First-principles data

[N12] strontium platinum copper arsenide SrPtCuAs2 in P4/nmm, No. 129, (100) face, 4.3 Å thick film (remark: doubtful: it includes the strain energy of another functional's geometry): specific surface energy = 0.69 J/m²